At the rev-vdW-DF2//r2SCAN+rVV10 level, the reaction O(g) → O(surface) on clean p(2×2)-reconstructed Ge(100) surface with asymmetric (buckled) dimers after uptake of 18.8 O atoms/nm² (1.28 nm² cell) (remark: r2SCAN+rVV10 missed its lab check on metals; a rebuilt layer, which a real surface needn't reach) shows a mean differential reaction energy over the range from zero to this coverage of -5.65 eV.

At the DFT-HSE06 level, Si-site Zn (ZnSi) in Si2N2O (No. 36) (in its lowest form at each charge) (remark: not checked against measurements) shows a relaxation volume ΔV_rel of the 0 charge state of 9.0 Å3.

According to LAK on r2SCAN geometries, an O atom (bonded to 1 In and 2 Ga; 3.39 Å from the defect) at interstitial H (charge +1; as a hydroxyl; nearest metals Ga at 2.4 Å, Zn at 2.5 Å, Ga at 2.5 Å, Ga at 2.8 Å and In at 2.9 Å) in a-InGaZnO (In:Ga:Zn = 2:2:1) (remark: such values missed their lab check; a learned potential made the glass; includes a lasting rearrangement of the glass) has a NQCC C_Q for ¹⁷O of 4.93 MHz.

According to binary-encounter-Bethe (BEB) theory on Hartree-Fock orbitals with an ωB97M-V threshold, gaseous HfCl3(NH3) (name: amminetrichlorohafnium) (remark: not checked against measurements; Hartree-Fock's electronic state may differ from DFT's) has a maximum total ionisation cross section by electron impact of 16.5 Å² and an electron energy at the peak of the ionisation cross section of 70 eV.